Computed values

bixbyite In2O3 [Ia-3], Si on In's site, charge +1, S6 symmetry / PBEsol at r2SCAN's lattice (remark: further local modes may be missing) / mean distance from Si to 6 O neighbours (for the defect's Si) 1.867 Å
rhombohedral LaAlO3 [R-3c], Sr–Si complex (Sr_La–Si_Al), charge 0, C1 symmetry / HSE06 at r2SCAN's lattice / mean distance from Si to 6 O neighbours (for the defect's Si) 1.812 Å